Computed values

DFT (PBEsol) run on Hf₂Ti₂CN₃ (R3̄m, rhombohedral), neutral N monovacancy (VN) (next to 3 Hf and 3 Ti), supercell size: 32 atoms finished: mean outward shift of the defect site's first shell of neighbours = 0.047 Å, largest shift of a host atom = 0.078 Å
PBE+D3(BJ) run on AlBNP (P3m1, trigonal), substitutional Ge impurity at the Al site (GeAl), on 1 of 9 sublattice sites finished: lattice constant a = 3.159 Å, lattice constant c = 6.399 Å, mean distance from the doped site to its 3 nearest neighbours = 1.829 Å, change in volume per atom = -1.202 %
PBEsol+D3 run on lonsdaleite (C) (P6₃/mmc, hexagonal), (101̄1)-oriented surface, film thickness: 8.7 Å, termination: H (remark: doubtful) finished: theoretical band gap = 3.4 eV; vs lab value: bulk C (diamond, Fd-3m): band gap 5.45 eV
PBE+D3(BJ) run on InGa3TeSe3 (P3m1), Pb substituting for In, 1 in 4 (remark: doubtful: the moment doesn't fit the electron count, so bands are partly filled on this k-mesh) finished: net spin moment of the cell = 0.556 μB, largest spin moment on one atom = 0.084 μB
DFT (PBE) run on Ru₂GeSi(100) slab (P2₁, monoclinic), 19.2 Å slab finished: mean distance to the nearest neighbour = 2.435 Å, distance between the film's outermost nuclei = 17.74 Å, shortest distance between two atoms = 2.390 Å
optB88-vdW run on rutile-type SiO₂(100) slab, 10.6 Å slab finished: electron affinity = 4.4 eV; vs lab value: SiO2 (amorphous): electron affinity 0.9 eV (298 K)
DFT-LDA run on MnTiI6 (R3) finished: net magnetic moment = 0.6 μB/atom
DFT (PBE) run on Hf₅Si₃ (P6₃/mcm, hexagonal) finished: density of states within about 0.4 eV of the Fermi level = 0.497 states/eV per atom